First-principles data

Compound	Symmetry	System	experiment	Functional	Remark	Magnetization M [μB/atom]
L10 FeNi	P4/mmm	-1% biaxial strain in the (001) plane	unstrained Fe0.5Ni0.5 (alloy, Fm-3m): saturation moment per atom 1.56 μB (single crystal, 300 K, disordered, volume magnetization)	rSCAN	-	1.74
Ba2TiRuO6	P4/mmm	-	-	GGA-PBE	-	0.04
MnFe<sub>2</sub>Ni<sub>3</sub>	P2/m, no. 10	-2.25% (001) biaxial strain	-	GGA-PBEsol	-	1.34
Ca<sub>2</sub>NiMoO<sub>6</sub>	Fm-3m, no. 225	-	-	LAK	-	0.20
CsNiBF<sub>6</sub>	Imma, no. 74	-	-	r²SCAN	-	0.00
AgCrP<sub>2</sub>Se<sub>6</sub>	-	atomically thin sheet, +1.2% in-plane uniaxial strain perpendicular to the shortest lattice vector	-	HSE	-	0.30
MnFePd<sub>3</sub>Ni<sub>3</sub>	P-4m2, no. 115	-	-	SCAN	-	1.30
Hf<sub>2</sub>NbTiO<sub>8</sub>	P-42m, no. 111	-0.75% (001) biaxial strain	-	DFT-LDA	-	0.00
ScNiSb	F-43m	on the lattice of HoNiSb	-	GGA-PBE	-	0.00
tolbachite (CuCl2)	C2/m	-	-	vdW-DF2	-	0.00
PtCo<sub>2</sub>Ni	P4/mmm, no. 123	-	-	SCAN	-	1.32
SmSbTe	P4/nmm, no. 129	[110]–[001] shear strain: +0.75%	-	r²SCAN	-	1.75
TaWCo<sub>6</sub>	P4/mmm, no. 123	-	-	LAK	doubtful	0.34
CsCl-type AuTi	-	-	-	GGA-PBE	-	0.48
PrAlO<sub>2</sub>S	P4/mmm, no. 123	in the PrTiO<sub>2</sub>S lattice	-	GGA-PBE	-	0.40
EuNi<sub>2</sub>Cu<sub>3</sub>Cd	Pnma, no. 62	-	-	PBE+U	-	0.00